1. LiO6RuY2 (C2/m, no. 12), under an applied pressure of 5 GPa: r2SCAN magnetic moment 0.30 μB/atom